Simulation summary

Compound; Symmetry; Functional; Result
TiWB4; Immm; r²SCAN; "interband ε2 (3 eV) 7.8; interband ε2 (5 eV) 8.9"
Ag3GeO4; P-43n; r²SCAN; "interband ε2 (0.5 eV) 17; interband ε2 (0.75 eV) 2.4; interband ε2 (1 eV) 0.47; interband ε2 (1.25 eV) 0.91; interband ε2 (1.5 eV) 1.3; interband ε2 (2 eV) 2.3"
Ba2Pt6GeB; R-3m; r²SCAN; "interband ε2 (0.5 eV) 68; interband ε2 (0.75 eV) 38; interband ε2 (1 eV) 33; interband ε2 (1.25 eV) 32; interband ε2 (1.5 eV) 25; interband ε2 (2 eV) 17"
Na2Po5; C2/m; r2SCAN+rVV10; "interband ε2 (0.5 eV) 38; interband ε2 (0.75 eV) 20; interband ε2 (1 eV) 13; interband ε2 (1.25 eV) 9.5; interband ε2 (1.5 eV) 12; interband ε2 (2 eV) 14"
HfRu2Zn; P4/mmm; r²SCAN; "interband ε2 (3 eV) 17; interband ε2 (5 eV) 15"
CaPt5Ge2; Immm; r²SCAN; "interband ε2 (3 eV) 11; interband ε2 (5 eV) 6.5"
TaRhSi; P2_1/m; r²SCAN; "interband ε2 (3 eV) 19; interband ε2 (5 eV) 10"
PrPtSn; P-62m; r²SCAN; "interband ε2 (3 eV) 20; interband ε2 (5 eV) 9.0"